Calculated properties

Hf4GaAlC2 (space group P-6m2) | DFT (PBE) | calculated energy band gap: 0.0 eV
aluminum indium nitride Al₂InN₃ (space group P3̄m1), -1% (0001) biaxial strain | PET-OMat-S (machine-learned potential) | elastic strain energy: 3.209 meV atom⁻¹ | average in-plane normal stress (+ tensile, − compressive): -5.073 GPa
lithium chromium iron oxide Li₄Cr₃FeO₈ (space group C2) | PBE+U | net magnetic moment μ: 0.1 Bohr magnetons per atom
Sr-Eu compound SrEu (space group Cmmm), under +4.5% shear between [010] and [001] | PBE+D3(BJ)+U | net magnetic moment μ: 0.0 Bohr magnetons per atom
SnSSe (space group Cm), +2.4% biaxial strain in the (100) plane | PBE+D3(BJ) | cell volume per atom: 25 Å³ per atom
indium lead telluride InPbTe₂ (space group P4/mmm) | MACE-MPA-0 (machine-learned potential) | heat of formation: -0.4 eV per atom
rubidium cadmium antimonide RbCdSb (space group P4/nmm), fixed KCdSb cell | vdW-DF-cx | density of states within about 0.2 eV of the Fermi energy: 0.076 states/eV per atom
In₂PAs (space group P4̄m2), (001)-plane biaxial strain: +2.25%, cell clamped out of plane | DFT (PBEsol) | lowest zone-center optical phonon frequency (negative if imaginary): 60.49 cm-1